r2SCAN gives MgAgF4 [No. 140] a volumetric mass density of 4.967 g cm⁻³, an average nearest-neighbor distance of 2.114 Å, an a-axis lattice constant of 5.105 Å, a lattice constant c of 10.68 Å and a mean Mg-site bond distance (CN = 8) of 2.163 Å. HSE06 gives BaZrSb2O8 [No. 164] a volumetric mass density of 4.593 g cm⁻³, an average nearest-neighbor distance of 1.958 Å, an a-axis lattice constant of 5.813 Å, a lattice constant c of 7.414 Å and a mean Sb-site bond distance (CN = 4) of 1.859 Å. r2SCAN predicts that Mg3GaC [Pm-3m] has a volumetric mass density of 3.065 g cm⁻³, an average nearest-neighbor distance of 2.369 Å, an a-axis lattice constant of 4.376 Å and a mean C-site bond distance (CN = 6) of 2.188 Å. r2SCAN gives Mg6HfO8 [Fm-3m] a volumetric mass density of 4.785 g cm⁻³, an average nearest-neighbor distance of 2.098 Å, an a-axis lattice constant of 8.563 Å and a mean Hf-site bond distance (CN = 6) of 2.050 Å. r2SCAN gives AlScIrPt [No. 216] a volumetric mass density of 12.32 g cm⁻³, an average nearest-neighbor distance of 2.719 Å, an a-axis lattice constant of 6.280 Å and a mean Al-site bond distance (CN = 8) of 2.719 Å. r2SCAN gives CaMgPtGe2 [No. 119] a volumetric mass density of 6.971 g cm⁻³, an average nearest-neighbor distance of 2.655 Å, an a-axis lattice constant of 4.163 Å, a lattice constant c of 11.12 Å and a mean Ca-site bond distance (CN = 16) of 3.331 Å. HSE06 gives Ra2LaRuO6 [No. 225] (remark: not the ground state) a volumetric mass density of 8.185 g cm⁻³, an average nearest-neighbor distance of 2.212 Å, an a-axis lattice constant of 8.615 Å and a mean Ru-site bond distance (CN = 6) of 1.951 Å. HSE06 predicts that Bi2InSbSe6 [No. 6] has a volumetric mass density of 6.303 g cm⁻³, an average nearest-neighbor distance of 2.786 Å, an a-axis lattice constant of 7.046 Å, a b lattice parameter of 4.054 Å, a lattice constant c of 10.58 Å and a β angle of the conventional unit cell of 100.4 degrees. r2SCAN gives In2Al3As3Bi2 [Imm2] a volumetric mass density of 5.556 g cm⁻³, an average nearest-neighbor distance of 2.599 Å, an a-axis lattice constant of 4.308 Å, a b lattice parameter of 4.309 Å, a lattice constant c of 30.70 Å and a mean Bi-site bond distance (CN = 4) of 2.774 Å. r2SCAN gives CaZrF6 [No. 148] a volumetric mass density of 2.624 g cm⁻³, an average nearest-neighbor distance of 2.045 Å, an a-axis lattice constant of 6.032 Å, a lattice constant c of 14.78 Å and a mean Zr-site bond distance (CN = 6) of 2.015 Å. r2SCAN+D3(BJ) gives ZrSn2S3Se3 [R3] a volumetric mass density of 4.898 g cm⁻³, an average nearest-neighbor distance of 2.587 Å, an a-axis lattice constant of 6.508 Å, a lattice constant c of 18.35 Å and a mean Zr-site bond distance (CN = 3) of 2.517 Å. HSE06 predicts that K3RbLi2Bi2 [Pm] has a volumetric mass density of 3.415 g cm⁻³, an average nearest-neighbor distance of 3.213 Å, an a-axis lattice constant of 6.885 Å, a b lattice parameter of 6.437 Å, a lattice constant c of 7.120 Å and a β angle of the conventional unit cell of 102.0 degrees.